{"formula": "layered perovskite LaNaO4Ti", "xc": "HSE06", "E_f [eV per atom]": -3.1}
{"formula": "Bi3LiNa5", "sg": "Ama2", "xc": "r2SCAN", "E_f [eV per atom]": -0.5}
{"formula": "La2MgAl2", "sg": "P4/mbm", "case": "no spin", "xc": "r2SCAN", "E_f [eV per atom]": -0.3}
{"formula": "Cl6LiMn2", "sg": "C2/c", "xc": "r²SCAN+U", "E_f [eV per atom]": -1.5}
{"formula": "MoO4Ta", "sg": "P-42_1m", "xc": "r²SCAN+U", "E_f [eV per atom]": -2.7}
{"formula": "TlCdF3", "sg": "I4/mcm", "xc": "r²SCAN+rVV10", "E_f [eV per atom]": -2.3}
{"formula": "PbB2O3F2", "sg": "C2/m", "xc": "r²SCAN+rVV10", "E_f [eV per atom]": -2.6}
{"formula": "AuHg2Pb2Rb3", "sg": "C2/m", "xc": "r²SCAN+rVV10", "E_f [eV per atom]": -0.3}
{"formula": "cesium fluorochromate", "sg": "P-1", "xc": "r2SCAN", "E_f [eV per atom]": -2.2}
{"formula": "wurtzite GeSi", "xc": "r2SCAN", "E_f [eV per atom]": 0.0}
{"formula": "NaLiZnCl4", "sg": "I-4", "xc": "r²SCANh", "E_f [eV per atom]": -1.8}
{"formula": "BaLuO6SrTa", "sg": "I-4", "xc": "r2SCAN", "E_f [eV per atom]": -3.5}
{"formula": "B2N9U9", "sg": "Cmmm", "xc": "r2SCAN", "E_f [eV per atom]": -1.4}
{"formula": "ErMgNi4", "sg": "F-43m", "xc": "PBE", "E_f [eV per atom]": -0.4}
{"formula": "Pd3Sb4U3", "sg": "I-43d", "xc": "PBE", "E_f [eV per atom]": -0.5}
{"formula": "orthorhombic perovskite potassium calcium fluoride", "xc": "r²SCAN+rVV10", "E_f [eV per atom]": -3.8}
{"formula": "copper(I) bromide", "sg": "P6_3/mmc", "xc": "r²SCAN+rVV10", "E_f [eV per atom]": -0.3, "experiment": "CuBr (cubic, F-43m): formation enthalpy = -105 kJ/mol"}
{"formula": "CsPrSe2", "sg": "R-3m", "xc": "PBE", "E_f [eV per atom]": -1.7}
{"formula": "MgO4Sc2", "sg": "Fd-3m", "xc": "PBE", "E_f [eV per atom]": -3.3}
{"formula": "NdPbSb3", "sg": "C2/m", "xc": "r²SCAN+rVV10", "E_f [eV per atom]": -0.6}
{"formula": "F6FeTl", "sg": "R-3", "xc": "PBE0", "E_f [eV per atom]": -2.3}
{"formula": "CaCrF5", "sg": "C2/c", "xc": "r²SCAN+U+rVV10", "E_f [eV per atom]": -3.5}
{"formula": "N4TaU3", "sg": "I4/mmm", "xc": "r2SCAN", "E_f [eV per atom]": -1.4}
{"formula": "Ba3C4Cl14Tb8", "sg": "P-3", "xc": "r²SCAN+rVV10", "E_f [eV per atom]": -2.1}